{"compound": "La3PtSi3", "space_group": "P-1", "system": "neutral Kr interstitial, 28-atom cell", "method": "DFT (r2SCAN)", "maximum host-atom displacement [Å]": 0.374}
{"compound": "Ag₅F₄Br(100) slab", "space_group": "I4/m", "system": "3.9 Å thick", "method": "HSEsol", "calculated band gap [eV]": 2.3}
{"compound": "VB₃(001) slab", "space_group": "C2/m", "system": "11.0 Å thick", "method": "DFT (PBEsol)", "density of states N(E) averaged over approximately EF ± 0.2 eV [states/eV per atom]": 0.470}
{"compound": "HfZrMoSi2", "space_group": "Cmmm", "method": "r2SCAN+SOC", "volume [Å³/atom]": 17}
{"compound": "GaAgOS(001) slab", "space_group": "P2₁/c", "system": "14.6 Å thick", "method": "DFT (LDA)", "remark": "doubtful: it includes the strain energy of another functional's geometry", "surface energy γ [J m-2]": 0.6}
{"compound": "Mn₂Sc₂CSi₂(100) slab", "space_group": "I4/mmm", "system": "5.7 Å thick", "method": "DFT (r2SCAN)", "remark": "doubtful", "work function φ [eV]": 3.9}
{"compound": "Ba2NH", "space_group": "P-3m1", "system": "(11-20) surface, 3.9 Å film", "method": "hybrid DFT (HSE06)", "film thickness measured between the outermost atomic centers [Å]": 2.098, "shortest nearest-neighbor distance [Å]": 2.490}
{"compound": "Y2TeS", "space_group": "R3m", "system": "(11-20) surface, 9.9 Å film", "method": "DFT (r2SCAN)", "surface energy γ [J m-2]": 1.0}
{"compound": "PdIrSr₄(001) slab", "space_group": "C2/c", "system": "12.8 Å thick", "method": "DFT (PBEsol)", "density of states N(E) averaged over approximately EF ± 0.2 eV [states/eV per atom]": 0.550}
{"compound": "Mo2SiGe3", "space_group": "Cm", "system": "(010) surface, 9.8 Å film", "method": "DFT (r2SCAN)", "average nearest-neighbor distance ⟨dNN⟩ [Å]": 2.593, "film thickness measured between the outermost atomic centers [Å]": 8.362, "shortest nearest-neighbor distance [Å]": 2.496}
{"compound": "tungstenite (WS₂)", "space_group": "P6₃/mmc", "system": "point defect Cd_W, 1 of 8 replaced", "method": "rVV10", "remark": "doubtful: the moment doesn't fit the electron count, so bands are partly filled on this k-mesh", "calculated ε(lowest unoccupied) − ε(highest occupied) [eV]": 0.000}
{"compound": "PdBaP(100) slab", "space_group": "I4₁md", "system": "4.4 Å thick", "method": "DFT (PBEsol)", "calculated band gap [eV]": 0.0}